First-principles data

## alpha-Al$_2$O$_3$, Hf dopant on an Al site neighboring a N dopant on an O site (Hf$_{\mathrm{Al}}$–N$_{\mathrm{O}}$), -1 charge state, S = 1/2, symmetry close to C1
PBEsol on HSE06 geometries results
net spin on all the Al atoms: 0.12 electrons
net spin on all the Hf atoms: 0.51 electrons
net spin on all the N atoms: 0.00 electrons
net spin on all the O atoms: 0.38 electrons

## wurtzite AlN in P63mc, Pt on Al's site, charge -1, spin 1, about Cs symmetry
PBEsol on HSE06 geometries results
net spin on all the Al atoms: 0.14 electrons
net spin on all the N atoms: 0.86 electrons
net spin on all the Pt atoms: 1.00 electrons